Computed values

[HSE06] Li3MgRh4Zn4 in Cm (remark: doubtful: it includes the strain energy of another functional's geometry): enthalpy of mixing ΔH_mix from the Amm2 end members MgRhZn and LiRhZn = 16.37 meV/atom